Co8 Fe5 Ni2 Ru1 in Fmm2, no. 42; HSE12s (remark: doubtful: it includes the strain energy of another functional's geometry); energy of mixing from Co4Fe3Ni and Co4Ru3Ni in the P-4m2 structure -66.81 meV/atom
Co8 Fe1 Ni2 Ru5 in I$\bar{4}$2m, no. 121; r2SCAN (remark: doubtful); energy of mixing from Co4Fe3Ni and Co4Ru3Ni in the P-4m2 structure 13.73 meV/atom